First-principles data

1. monoclinic P2PtSr (P2/m, monoclinic): HSE06 (remark: without LO-TO splitting) maximum zone-center phonon frequency (no LO-TO splitting) 425 cm⁻¹
2. monoclinic O7Sc2Si2 (P2_1/c, monoclinic): LDA (remark: doubtful: it includes the strain energy of another functional's geometry) formation energy -3.6 eV/atom
3. orthorhombic N2TaTi3 (Imm2, orthorhombic): r2SCAN formation energy -1.3 eV/atom
4. tetragonal Cu2LaLuO2Te2 (P4mm, tetragonal): TASK directionally averaged hole effective mass (harmonic mean) 0.470 mₑ
5. rock-salt SnSe (Fm-3m), -3% uniaxial strain along [111]: PBEsol (remark: without LO-TO splitting) maximum zone-center phonon frequency (no LO-TO splitting) 60 cm⁻¹
6. hexagonal Pt2Si (P-62m, hexagonal): HISS DOS within ~0.2 eV of EF 0.148 states/eV per atom
7. monoclinic BrGaI2 (C2/m, monoclinic): rVV10 (remark: doubtful) directionally averaged hole effective mass (harmonic mean) 0.923 mₑ
8. Mg2SiTe3Se (Cm): HLE16 average electron effective mass 1.10 mₑ